[r2SCAN] tetragonal Sc₂Pt₂Sn (201) surface [P4/mbm, No. 127]: work function = 3.90 eV
[r2SCAN+rVV10] trigonal Sc₂N (0001) surface [P-3m1, No. 164]: work function = 4.44 eV
[r2SCAN] monoclinic ScTi₅N₄ (11-2) surface [C2/m, No. 12]: work function = 3.25 eV
[r2SCAN] hexagonal MgTa₂N₃ (11-20) surface [P6₃/mcm, No. 193]: work function = 3.46 eV
[r2SCAN+rVV10] orthorhombic Sr₃Zn₄Ge₄ (114) surface [Immm, No. 71]: work function = 3.62 eV
[r2SCAN] orthorhombic Sc₅Sn (130) surface [Cmcm, No. 63]: work function = 3.46 eV
[r2SCAN] hexagonal close-packed lanthanum (10-11) surface: work function = 2.91 eV; vs lab value: La (A3 (hexagonal), P63/mmc): work function 3.3 eV (thermionic emission)
[r2SCAN] tetragonal RuAl₂ (110) surface [I4/mmm, No. 139]: work function = 4.43 eV